Calculated properties

[PBE] BO3Rb3 (P6_3/m): enthalpy of formation = -1.86 eV/atom
[r2SCAN+rVV10] RbAsCl4 (P-1): enthalpy of formation = -1.34 eV/atom
[r2SCAN] UCo2 (Fd-3m): net spin moment = 0.27 Bohr magnetons per atom
[HSE06] Cl6TiTl2 (Fm-3m): theoretical smallest direct band-gap energy E_g,dir = 3.23 eV